When Ca2RhAgN in P4/mmm is calculated with HSE06, the near-Fermi-level density of states (DOS, window half-width ≈ 0.4 eV) is 0.328 states/eV per atom, the Hill shear modulus is 42.92 GPa, the aggregate Young's modulus Y (VRH) is 108.8 GPa, the stiffness matrix element C11 is 118.3 GPa, the stiffness matrix element C12 is 22.21 GPa and the stiffness matrix element C13 is 45.51 GPa. We ran PBEsol on Y substituting for Gd (15-fold site) in Gd2Ni12As7 in P-6 (1 in 4) and found that its near-Fermi-level density of states (DOS, window half-width ≈ 0.4 eV) is 0.607 states/eV per atom, its spin polarisation of the electronic states near the Fermi level is -5.98 %, its M_tot per cell is 21.23 Bohr magnetons and its highest spin moment of any atom is 6.979 Bohr magnetons.